{"formula": "Ti3MoN2", "sg": "Imm2", "case": "(100) surface, 6.3 Å film", "xc": "PBEsol", "electronic density of states near the Fermi level (within about 0.2 eV) [states/eV per atom]": 0.777}
{"formula": "CoMn(110) surface", "sg": "Pm-3m", "case": "4.0 Å film", "xc": "PBE", "electronic density of states near the Fermi level (within about 0.2 eV) [states/eV per atom]": 1.513, "spin polarisation of the electronic states near the Fermi level [%]": 43.96, "largest on-site spin moment [μB]": 2.920}
{"formula": "Pt2Pd3", "sg": "Immm", "case": "(010) surface, 7.9 Å film", "xc": "PBE", "electronic density of states near the Fermi level (within about 0.2 eV) [states/eV per atom]": 2.035}
{"formula": "D03 TaW3(110) surface", "case": "6.7 Å film", "xc": "PBE", "electronic density of states near the Fermi level (within about 0.2 eV) [states/eV per atom]": 0.992}